Simulation summary

Compound; Space group; Case; Method; Remark; Result
Al2PAs; P-4m2; Ti incorporated on the Al sublattice (Ti_Al) (next to 4 P), substituted fraction x = 1/16; LDA; -; "net spin moment of the cell 1 μB; largest spin moment on one atom 0.971 μB"
GaInCu2O4; C2/m; neutral Ga vacancy (V_Ga), 32 atoms per supercell; r2SCAN; doubtful; "net spin moment of the cell 3 μB; largest spin moment on one atom 0.305 μB"
SnMg2GeO6; R3; Al incorporated on the Sn sublattice (Al_Sn), substituted fraction x = 1/4; AM05; -; "net spin moment of the cell 0.999 μB; largest spin moment on one atom 0.111 μB"
HfCoNiSi2; I-4m2; Ga substituting for Si, 1 in 10; r2SCAN+rVV10; doubtful; net spin moment of the cell 5.682 μB
Cd5S4Se; Cm; As incorporated on the S sublattice (As_S) (site 1 of 4), substituted fraction x = 1/12; PBEsol; doubtful: the moment doesn't fit the electron count, so bands are partly filled on this k-mesh; "net spin moment of the cell 0.552 μB; largest spin moment on one atom 0.102 μB"
BiCuSCl2; Cmcm; As incorporated on the S sublattice (As_S), substituted fraction x = 1/6; PBE+D3(BJ); doubtful: the moment doesn't fit the electron count, so bands are partly filled on this k-mesh; "net spin moment of the cell 0.531 μB; largest spin moment on one atom 0.104 μB"
cubic SrZrO3; Pm-3m; N substituting for O, 8.33% N; optB88-vdW; -; "net spin moment of the cell 1 μB; largest spin moment on one atom 0.393 μB"
Cd4SSe3; P3m1; Bi incorporated on the Se sublattice (Bi_Se) (site 2 of 3), substituted fraction x = 1/12; PBE+D3(BJ); doubtful: the moment doesn't fit the electron count, so bands are partly filled on this k-mesh; "net spin moment of the cell 0.604 μB; largest spin moment on one atom 0.123 μB"
Al2BAs3; P3m1; neutral Al vacancy (V_Al) (site 1 of 2), 24 atoms per supercell; PBEsol; doubtful; "net spin moment of the cell 0.172 μB; largest spin moment on one atom 0.018 μB"
zinc tin arsenide; P3m1; neutral Sn vacancy (V_Sn), 36 atoms per supercell; PBE; doubtful: the moment doesn't fit the electron count, so bands are partly filled on this k-mesh; "net spin moment of the cell 0.649 μB; largest spin moment on one atom 0.220 μB"
delafossite RhCuO2; R-3m; neutral antisite Cu on the Rh sublattice (Cu_Rh), 28 atoms per supercell; PBE; -; "net spin moment of the cell 2 μB; largest spin moment on one atom 0.645 μB"
zinc orthotellurate; R3; Fe incorporated on the Zn sublattice (Fe_Zn) (site 1 of 3), x_Fe = 16.7%; r2SCAN; doubtful: the moment doesn't fit the electron count, so bands are partly filled on this k-mesh; "net spin moment of the cell 4.113 μB; largest spin moment on one atom 3.647 μB"
PtPdCs4C4; P-3m1; Ba incorporated on the Cs sublattice (Ba_Cs) (15-fold site), x_Ba = 25%; PBEsol; doubtful; "net spin moment of the cell 0.206 μB; largest spin moment on one atom 0.011 μB"
Mo2STe3; P3m1; neutral S vacancy (V_S), 24 atoms per supercell; rev-vdW-DF2; doubtful; "net spin moment of the cell 0.125 μB; largest spin moment on one atom 0.039 μB"
MgInAlO4; Imma; neutral In vacancy, 28-atom cell; PBEsol; -; "net spin moment of the cell 3 μB; largest spin moment on one atom 0.333 μB"
Cd3MgO4; Amm2; Ag incorporated on the Mg sublattice (Ag_Mg), substituted fraction x = 1/4; LDA; -; "net spin moment of the cell 0.978 μB; largest spin moment on one atom 0.292 μB"
chalcopyrite ZnSiP2; I-42d; neutral Zn vacancy, 32-atom cell; r2SCAN; doubtful: the moment doesn't fit the electron count, so bands are partly filled on this k-mesh; "net spin moment of the cell 1.185 μB; largest spin moment on one atom 0.130 μB"
MgZn5O6; Cm; Cu substituting for Zn (site 5 of 5), 1 in 15; revPBE+D3(BJ); -; "net spin moment of the cell 1 μB; largest spin moment on one atom 0.569 μB"
SiGe3O8; C2; In incorporated on the Si sublattice (In_Si), substituted fraction x = 1/4; PBEsol+D3(BJ); -; "net spin moment of the cell 1 μB; largest spin moment on one atom 0.129 μB"
CdZnSSe; P3m1; neutral Cd-on-S antisite, 36-atom cell; PBEsol; doubtful; "net spin moment of the cell 0.249 μB; largest spin moment on one atom 0.015 μB"
ZrHfSi2O8; I-4m2; neutral Si vacancy (V_Si) (site 2 of 2), 36 atoms per supercell; PBEsol; -; "net spin moment of the cell 4 μB; largest spin moment on one atom 0.711 μB"
In3Al2As3Sb2; Cm; neutral Al vacancy (next to 3 As and 1 Sb), 30-atom cell; PBE; doubtful: the moment doesn't fit the electron count, so bands are partly filled on this k-mesh; "net spin moment of the cell 1.26 μB; largest spin moment on one atom 0.157 μB"
Pd5Ni; P-3m1; Au substituting for Pd (site 1 of 3), 1 in 20; r2SCAN; doubtful; net spin moment of the cell 10.37 μB
high-temperature tetragonal niobium oxyphosphate; -; neutral Nb vacancy (V_Nb), 28 atoms per supercell; PBE; -; net spin moment of the cell 5.001 μB